Calculated properties

GGA-PBEsol gives a (100) film of hafnium titanium oxide HfTi$_2$O (~9 Å thick, indexed on the ordered crystal's axes, outermost Ti replaced by Mo) a near-Fermi-level density of states (DOS, window half-width ≈ 0.2 eV) of 0.759 states/eV per atom.